r2SCAN+rVV10 gives lone vanadium atom on a free-standing one-layer 1T-ZrS2 membrane with one missing S atom in the top face (at the transition state for passing through) an E_def(sheet) of 3.19 eV.
PBEsol predicts that interstitial Mg (Mg_i) diffusion in zinc-blende GaP (space group F-43m) (path: the lowest for long-range travel, charge +2) (remark: not checked against measurements) has a minimum eigenvalue of ΔPij = Pij(saddle) − ⟨Pij(ground state)⟩, averaged over orientations, P being the elastic dipole tensor (positive for expansion) of -2.5 eV, a middle principal value of the elastic dipole difference between the transition state and the orientational average of the ground state, positive for expansion of 3.5 eV and a largest eigenvalue of ΔPij = Pij(saddle) − ⟨Pij(ground state)⟩ averaged over orientations (positive for lattice expansion) of 3.5 eV.
r²SCAN gives an In atom (bonded to 6 O at 2.04 to 2.62 Å) in amorphous In-Ga-Zn-O (In:Ga:Zn = 1:3:2) (defect-free, quenched sample 5) (remark: such values missed their lab check, which had only other elements; a learned potential made the glass) a ¹¹⁵In quadrupolar coupling constant C_Q of -228 MHz and a quadrupolar asymmetry parameter ηQ of 0.78.
HSE06 ΔSCF on r2SCAN+rVV10 geometries predicts that a surface Al atom (bonded to 5 O, and to O of the adsorbate; 2.0 Å below the adsorbate-free surface's top heavy atom) beside intact adsorbed BuOH on amorphous Al2O3 with 7.2 OH per nm² (coverage 0.90 per nm²) (remark: one small patch, and a learned potential made the glass; the surface is metastable, as it has a lower form; its calibration, in a metal, may not carry over) has an EB(Al 2p3/2) (adsorbate-free surface E_vac = 0, calibrated to one experimental line) of 79.94 eV.
r2SCAN+rVV10 gives the 180° domain wall on (21-30) in wurtzite BN (an IDB* with a kink every 2½ cells, whose step moves those kinks, at +2% biaxial strain across the polar axis) (remark: not checked against measurements) a domain wall energy density of 858.5 mJ/m², a ΔE‡ for a one-step displacement of the whole domain wall, per wall area of 614.4 mJ/m², a threshold field for barrier-free displacement of the whole domain wall at 0 K of 68 MV/cm and a change in polarization across the domain wall of 414.2 μC/cm².
LAK on r2SCAN geometries gives an O atom (bonded to 2 Ga and 1 Zn at 1.89 to 1.97 Å) in amorphous In-Ga-Zn-O (In:Ga:Zn = 2:3:1) (defect-free, quenched sample 2) (remark: such values missed their lab check; a learned potential made the glass; the sign means little, as η is near 1) a ¹⁷O NMR quadrupolar coupling parameter C_Q of -4.30 MHz.
ωB97M-V//ωB97X-D3(BJ) gives the gas-phase dissociation Ru(EtCp)Me(CO)2⁺ → RuMe(CO)2 + EtCp⁺ (remark: not checked against measurements; a ground state's spin is unsure) a fragmentation energy at 0 K of 4.58 eV.
PBEsol predicts that Gd/Ta co-substituted Pca2₁ ZrO2 (Gd on 3.12% of cation sites, Ta on 3.12% of cation sites) (stress-free, one quasi-random Zr30GdTaO64 cell, uniform polarization reversal with oxygen crossing the cation planes, through Pbcm) (remark: not checked against measurements) has a switching barrier Eb of 133.7 meV per formula unit, an E_reversed − E_initial (dopants fixed in place) of 0.1 meV per formula unit and a spontaneous polarization Ps (half the switched charge along c) of 66.4 μC/cm².